DFT results

4H-carborundum, magnesium dopant on a silicon site neighboring a scandium dopant on a silicon site, 4H polytype, charge -1, spin 1, on the hexagonal site of Si and the quasi-cubic site of Si, about C1 symmetry, nucleus: C with 3 Si at 1.82 to 1.84 Å and 1 Mg at 2.06 Å, 3.24 Å from the atom with the most spin by PBEsol on HSE06 geometries (remark: the ground state is unsure) => ¹³C Fermi contact term a 6.53 MHz, axial component b of the carbon-13 hyperfine tensor (A∥ = a + 2b) 7.76 MHz, ∫(ρ↑ − ρ↓) dV over the atom's Voronoi cell 0.165 electrons